Calculated properties

DFT-r2SCAN predicts that Rb<sub>2</sub>TiV<sub>2</sub>O<sub>8</sub> (space group P4bm, #100) has a mass density of 3.32 g/cm^3, an energy above the convex hull of competing phases of 9 meV/atom and a cohesive energy of 5.66 eV per atom.

r2SCAN+rVV10 gives Ti2NbO6 (space group P42/mnm) a mass density of 4.84 g/cm^3, an energy above the convex hull of competing phases of 6 meV/atom, a cohesive energy of 6.94 eV per atom and a N(E<sub>F</sub>) of 0.34 per eV per atom.